formula & space group & case & theory & remark & E_form [eV] \\
\hline
MgPt5Ag2 & C2/m, monoclinic & neutral B_i defect, 32-atom cell, from the pure elements & SevenNet-0 (machine-learned potential) & - & -0.93 \\
NpAsS & P4/nmm & neutral H interstitial, 24-atom cell, from the pure elements & LDA & doubtful: it includes the strain energy of another functional's geometry & 0.73 \\
SnSi7C2Ge6 & Imm2, orthorhombic & neutral Cu_i defect, 32-atom cell, from the pure elements & N12 & doubtful: it includes the strain energy of another functional's geometry & -0.51 \\
Hg4SSe2Te & I-42m, tetragonal & neutral Vac_S defect, 32-atom cell, from the pure elements & HSE & doubtful: it includes the strain energy of another functional's geometry & 2.21 \\